Calculated properties

We ran DFT (PBEsol) on BaPbSn2O6 (space group Amm2) (-0.5% biaxial strain in the (001) plane) (remark: doubtful) and found that its directional harmonic mean hole mass ⟨1/m$_h$*⟩⁻¹ is 1.358 m_e.
When MgZrO3 (space group P4mm) is calculated with r²SCAN+rVV10, the average volume per atom is 14.0 Å³/atom.
We ran SCAN on ThTeF$_2$ (space group Pmmn) and found that its average volume per atom is 19.3 Å³/atom.
We ran DFT (LDA) on KNiO$_6$I (space group P312) (+1.2% uniaxial strain along [0001]) (remark: doubtful) and found that its directional harmonic mean hole mass ⟨1/m$_h$*⟩⁻¹ is 4.099 m_e.
When NaCaIrH6 (space group P4/nmm) (+0.8% biaxial strain in the (001) plane) is calculated with DFT (PBEsol), the average volume per atom is 10.5 Å³/atom.
When SrCaNI (space group P63mc) is calculated with r²SCAN+D3(BJ), the average volume per atom is 24.5 Å³/atom.
We ran DFT (r2SCAN) on HCoOCl (space group P6$_3$mc) (spins up-down-up-down) and found that its largest on-site spin moment is 2.564 μB and its total energy relative to the calculation initialised with parallel magnetic moments is 2.694 meV per Co atom.
We ran MACE-MPA-0 (machine-learned potential) on SrNiCuSi (space group P6$_3$mc) and found that its formation energy from the elements is -0.41 eV atom⁻¹.
We ran DFT (r2SCAN) on MgSn$_3$C$_4$N$_8$ (space group R-3m) (on the lattice of MgZn3C4N8) and found that its density of states N(E) averaged over approximately E$_F$ ± 0.4 eV is 0.060 states/eV per atom, its stiffness matrix element C11 is 113.4 GPa, its stiffness matrix element C12 is 162.1 GPa, its stiffness matrix element C13 is 226.8 GPa, its stiffness matrix element C33 is 466.1 GPa and its stiffness matrix element C44 is -18.18 GPa.
When Ta$_4$NbFe (space group C2/m) is calculated with AM05, the density of states N(E) averaged over approximately E$_F$ ± 0.2 eV is 0.775 states/eV per atom, the spin polarization around the Fermi energy is -0.17 % and the largest on-site spin moment is 0.354 μB.
We ran MACE-MPA-0 (machine-learned potential) on BaRhWO$_6$ (space group P312) and found that its average volume per atom is 15.9 Å³/atom.
We ran PET-MAD-S 1.6 (machine-learned potential) on ZnCd3SeTe3 (space group Amm2) and found that its Voigt–Reuss–Hill shear modulus is 15.90 GPa, its E$_{Hill}$ is 42.34 GPa, its ν$_H$ is 0.332, its v$_L$ (polycrystal) is 3.350 km s⁻¹, its polycrystalline transverse sound velocity is 1.681 km s⁻¹ and its Θ$_D$ (elastic) is 177.0 K.
Measurements on Al (phase not stated) at ambient pressure find a band gap of 0 eV (a metal, no gap). We ran DFT (LDA) on bcc aluminium (at 2.5 GPa) and found that its calculated VBM–CBM gap is 0.00 eV.
When Zr2IClBr4 (space group Cm) is calculated with r²SCAN+D3(BJ), the average volume per atom is 32.1 Å³/atom.
When Mg4SSe2Te (space group C222) (-0.8% uniaxial strain along [001]) is calculated with DFT (PBEsol), the m$_e$* is 0.20 m_e.
We ran PET-OMat-S (machine-learned potential) on Mg$_3$CdGeO$_6$ (space group R3m) and found that its Voigt–Reuss–Hill shear modulus is 23.29 GPa, its E$_{Hill}$ is 65.26 GPa, its stiffness matrix element C11 is 148.0 GPa, its stiffness matrix element C12 is 94.24 GPa, its stiffness matrix element C13 is 74.15 GPa and its stiffness matrix element C33 is 212.8 GPa.
Measurements on TiCo2Al (Fm-3m) find a = 5.848 Å (L2_1). We ran DFT (r2SCAN) on Heusler TiCo2Al (space group Fm-3m) and found that its D$_{calc}$ is 6.563 g/cm^3, its mean nearest-neighbour distance is 2.511 angstrom, its unit cell dimension a is 5.799 angstrom and its ⟨d$_{NN}$⟩ (Co site, 8-fold coordination) is 2.511 angstrom.
We ran hybrid DFT (HSE06) on CoPSe (space group P213) and found that its calculated E$_g$ (direct) is 2.092 eV.
When LuHf$_2$NbO$_8$ (space group I-4m2) is calculated with AM05, the directional harmonic mean hole mass ⟨1/m$_h$*⟩⁻¹ is 3.871 m_e.
We ran N12 on ZnVO$_3$ (space group R-3) (remark: doubtful: it includes the strain energy of another functional's geometry) and found that its formation energy from the elements is -1.88 eV atom⁻¹.
When Al$_2$Ni (space group I4/mcm) is calculated with hybrid DFT (HSE06) (remark: doubtful: it includes the strain energy of another functional's geometry), the formation energy from the elements is -0.51 eV atom⁻¹.
When BiScCl$_6$ (space group R-3) is calculated with DFT (PBEsol), the m$_e$* is 0.72 m_e.
When ordered ZnSe$_{0.5}$Te$_{0.5}$ (space group R3m) is calculated with PET-OMat-S (machine-learned potential), the average volume per atom is 26.6 Å³/atom.
We ran SOGGA11 on TiSOCl$_6$ (space group P-1) (-3% biaxial strain in the (001) plane) and found that its m$_e$* is 3.25 m_e.